1. surface step Al(acac)(CH3)* → Al(CH3)* + acac* on the rhodium (100) surface, acac: acetylacetonate: rev-vdW-DF2 length of the breaking Al-O bond in the transition state 3.57 Å, ν_imag of the transition state (magnitude, slab frozen) 80 cm⁻¹, net charge on the adsorbate at the saddle point (Bader partitioning) 0.46 e, ΔE_ZPE‡ for the forward reaction -0.04 eV